At the r²SCAN level, Li2GeAs2 in Ibam shows a formation enthalpy of -0.43 eV per atom.

According to PBEsol+DMFT at 600 K with a fixed double counting, paramagnetic, cubic LaYFe4 in F-43m (double counting: fixed, kelvin: 600) has a DMFT bandgap Eg in the PM phase of 0.0 eV, a correlation-induced mass enhancement calculated with DMFT of 3.2, a Sommerfeld coefficient γ per formula unit from DMFT of 120.4 mJ/(mol K²), a largest dynamically screened local magnetic moment along a single axis in the paramagnetic phase (DMFT) of 1.6 Bohr magnetons and a max. local √⟨m_z²⟩ (DMFT) of 2.29 Bohr magnetons.

According to G0W0@HSE06, BaMn2O3 in Immm has a smallest direct QP gap between same-spin bands from one-shot GW on HSE06 of 3.57 eV, a spin splitting of the conduction band edge (HSE06+G0W0) of 0.00 eV, a G₀W₀(HSE06) fundamental gap of 3.27 eV and a VBM spin splitting (G0W0, HSE06 starting point) of 0.00 eV.

According to vdW-DF3-opt2, monoclinic BiAlO3 in Cm has a magnetic moment of 0.00 μ_B/atom.

At the HSE level, tetragonal Mg2RhH5 in I4mm shows a calculated direct gap Eg^dir of 2.69 eV.

At the r²SCAN level, cubic LiHf2Mo in Fm-3m shows a calculated band gap Eg of 0.00 eV.

According to r²SCAN+rVV10, monoclinic Na2RuNbO6 in P2_1/c has a formation enthalpy of -2.10 eV per atom.

At the GGA-PBE level, orthorhombic trisodium orthoborate in Cmcm shows a calculated direct gap Eg^dir of 2.57 eV.

According to r²SCAN, monoclinic Zn2InCr3O8 in C2 has a highest magnetic moment on any atom of 2.43 Bohr magnetons, a magnetic polarization J of 0.00 T and a ferromagnetic stabilization energy relative to the lowest competing magnetic order of -22 meV per magnetic atom.

At the GGA-PBE level, ScTaIr2 in I4/mmm shows a formation enthalpy of -0.69 eV per atom.

At the r²SCAN level, rhombohedral Li4Sn5Bi3 in R3m shows a V/N of 27.4 Å^3/atom.

At the PET-OMat, harmonic (on a structure that the potential relaxed and DFT didn't) level, orthorhombic MnPa2O6 in Immm (element: Mn) shows a frequency of the softest zone-centre optic mode with a machine-learning interatomic potential (negative when imaginary) of 86 1/cm, a highest Γ-point phonon frequency without LO-TO splitting (machine-learning potential) of 633 1/cm, a lowest cell-doubling zone-boundary phonon frequency (MLIP, imaginary modes shown as negative) of -86 1/cm, a largest imaginary phonon frequency from a machine-learning potential (given as negative, 0 if none) of -99 1/cm and a highest phonon wavenumber calculated with a machine-learning force field of 669 1/cm.